[DFT (r2SCAN)] Ga3Ni2 (10-10) (space group P-3m1), half a layer of Ga termination above NiGa: outer atoms move out from slab middle (Ga) = -0.07 Å
[DFT (r2SCAN)] molybdenum (Mo), (100) face, half a layer of Mo termination above Mo: outer atoms move out from slab middle (Mo) = -0.28 Å
[DFT (r2SCAN)] AgMg2Sc2 (001) (space group I4/mmm), Mg termination above Sc: outer atoms move out from slab middle (Mg) = -0.02 Å
[DFT (r2SCAN)] gadolinium pyrosilicate (Gd2Si2O7) (space group Pnma), (010) face, Gd termination above 2 O: outer atoms move out from slab middle (Gd) = -0.46 Å
[DFT (r2SCAN)] C15 Co2Ta (110) (space group Fd-3m), half a layer of Co termination above TaCo: outer atoms move out from slab middle (Co) = -0.14 Å
[DFT (r2SCAN)] La6Si7Br3 (space group Pmmn), (001) surface, ending in Br over 2 Br, 2 La and Si: outer atoms move out from slab middle (Br) = -0.13 Å
[DFT (r2SCAN)] titanite-type TaAlCaO5 (110), O termination above Ca: outer atoms move out from slab middle (O) = -0.06 Å
[DFT (r2SCAN)] Ni9Mg2Y (01-12) (space group R-3m), 3 Ni termination above Mg: outer atoms move out from slab middle (Ni) = -0.08 Å